Task: estimate the HSE06 ΔSCF on r²SCAN geometries result for an O atom (neighbours Zn at 2.00 Å (which has 4 O), Zn at 2.02 Å (4 O), Zn at 2.08 Å (4 O), In at 2.15 Å (5 O); 2.62 Å from the defect) at interstitial H (charge -1; as H on metal; nearest metals Zn at 1.8 Å, In at 1.9 Å, Zn at 2.7 Å, Ga at 2.7 Å and In at 2.8 Å) in low-density a-InGaZnO4 (ρ = 5.24 g/cm³) (remark: not checked against measurements; a learned potential made the glass; usually not the lowest form at this charge; includes a lasting rearrangement of the glass; without the cell's charged background, about 0.2 eV higher per unit of positive charge).
Answer: ΔBE(O 1s) relative to the O mean in the defect-free film -0.75 eV